Simulation summary

| Formula | Space group | Functional | Remark | Maximum zone-center phonon frequency (no LO-TO splitting) [cm⁻¹] |
|---|---|---|---|---|
| Hf3Mo2Pd | Cmmm, No. 65 | MACE-MPA-0 (machine-learned potential) | without LO-TO splitting | 152 |
| Sr2SeBr2 | R-3m, No. 166 | vdW-DF-C09 | without LO-TO splitting | 179 |
| PdV2S2Se4 | C2/m, No. 12 | rVV10 | without LO-TO splitting | 368 |
| Y5S6 | C2/m | MACE-MPA-0 (machine-learned potential) | without LO-TO splitting | 291 |